Computed values

Compound	System	Method	Remark	E$_{f}$^eff at 300 °C (relative to stoichiometric bulk) [eV]
the W adatom on Si/W-terminated C11b WSi2(110)	ideal cut	PBEsol	not checked against measurements; its lowest form is W on Si's site plus Si adatom; this ideal face wouldn't be stable in equilibrium; may not be converged with the cell's size	1.87